Calculated properties

compound & system & functional & remark & result \\
\hline
amorphous InGaZnO4 of low density (4.75 g/cm³) & O atom (bonded to 3 In at 2.02 to 2.12 Å), defect-free, quenched sample 3 & r2SCAN with semicore states & such values missed their lab check; a learned potential made the glass & ¹⁷O quadrupolar coupling constant C_Q 3.73 MHz \\
non-crystalline In–Ga–Zn oxide with [In]:[Ga]:[Zn] = 3:1:2 & O atom (bonded to 1 In, 1 Ga and 1 Zn; 2.90 Å from the defect) at an O vacancy holding one H (charge -1; as H on metal; the missing O was bonded to 3 In; nearest metals In at 1.5 Å, In at 2.2 Å, Ga at 2.5 Å, In at 2.7 Å and In at 3.5 Å) & HSE06 on r2SCAN geometries & such values missed their lab check; a learned potential made the glass; it may ionize in a larger cell; metals trap two of the electrons, and in HSE06 such forms are almost never as stable as charge +1; includes a lasting rearrangement of the glass & ¹⁷O quadrupolar coupling constant C_Q 3.89 MHz \\
non-crystalline In–Ga–Zn oxide with [In]:[Ga]:[Zn] = 1:1:4 & O atom (bonded to 1 In and 3 Zn; 3.12 Å from the defect) at an O vacancy (charge 0; the missing O was bonded to 4 Zn; nearest metals Zn at 1.5 Å, Zn at 1.8 Å, Zn at 1.9 Å, Zn at 2.8 Å and Zn at 3.3 Å) & HSE06 on r2SCAN geometries & such values missed their lab check; a learned potential made the glass; the sign means little, as η is near 1 & ¹⁷O quadrupolar coupling constant C_Q -4.20 MHz \\
non-crystalline In–Ga–Zn oxide with [In]:[Ga]:[Zn] = 2:1:1 & O atom (bonded to 1 In, 1 Ga and 1 Zn at 1.80 to 2.17 Å), pristine, quenched model 3 & HSE06 on r2SCAN geometries & such values missed their lab check; a learned potential made the glass & ¹⁷O quadrupolar coupling constant C_Q 4.01 MHz \\
non-crystalline In–Ga–Zn oxide with [In]:[Ga]:[Zn] = 3:1:1 & O atom (bonded to 3 In and 1 Zn; 2.89 Å from the defect) at an O vacancy holding two H (charge +2; as one H on metal and a hydroxyl; the missing O was bonded to 3 In and 1 Ga; nearest metals Ga at 1.7 Å, In at 2.3 Å, In at 2.6 Å, In at 2.9 Å and In at 3.3 Å) & HSE06 on r2SCAN geometries & such values missed their lab check; a learned potential made the glass & ¹⁷O quadrupolar coupling constant C_Q 2.26 MHz \\
amorphous Ga2O3 & O atom (bonded to 3 Ga at 1.84 to 1.90 Å), defect-free, quenched sample 2 & DFT (r2SCAN) & such values missed their lab check; a learned potential made the glass & ¹⁷O quadrupolar coupling constant C_Q 4.25 MHz; EFG tensor asymmetry 0.33 \\
amorphous indium-zinc oxide (2:1 In:Zn) & O atom (bonded to 4 In; 2.92 Å from the defect) at an O vacancy (charge 0; the missing O was bonded to 3 In; nearest metals In at 1.4 Å, In at 2.1 Å, In at 2.4 Å, In at 3.3 Å and In at 3.3 Å) & DFT (r2SCAN) & such values missed their lab check; a learned potential made the glass & ¹⁷O quadrupolar coupling constant C_Q 2.12 MHz; EFG tensor asymmetry 0.52 \\